AgMnTiS<sub>4</sub> in Imma, no. 74 / DFT (PBEsol) (remark: without LO-TO splitting) / highest optical phonon frequency at Γ: 392 1/cm